{"compound": "bare W(100) surface", "system": "one impact of a neutral 25 eV He atom, incident along the normal, on a line that passes 0.46 Å from W at the top and 1.80 Å from W 1.5 Å below the top, slab at 0 K, depths below the host's highest atom, negative above it", "method": "r²SCAN molecular dynamics", "remark": "one trajectory, not a mean", "projectile depth after 0.4 fs [Å]": -3.47, "projectile depth after 2.2 fs [Å]": -2.82, "projectile depth after 4.1 fs [Å]": -2.17, "projectile depth after 6 fs [Å]": -1.52, "projectile depth after 8.5 fs [Å]": -0.87, "projectile depth after 11 fs [Å]": -1.05}
{"compound": "bromine-terminated silicon (100) in the 2×1 reconstruction (one Br at each end of every dimer)", "system": "one impact of a neutral 50 eV Ar atom, incident along the normal, aimed at a point 0.1 Å from the highest atom, which is Br, on a line that passes 0.10 Å from Br 2.1 Å above the top and 0.70 Å from Si at the top, slab at 0 K, depths below the host's highest atom, negative above it", "method": "r²SCAN molecular dynamics", "remark": "one trajectory, not a mean", "projectile depth after 0.8 fs [Å]": -5.97, "projectile depth after 5 fs [Å]": -5.32, "projectile depth after 9.2 fs [Å]": -4.67, "projectile depth after 13.5 fs [Å]": -4.02, "projectile depth after 19.5 fs [Å]": -3.32, "projectile depth after 33.1 fs [Å]": -3.81}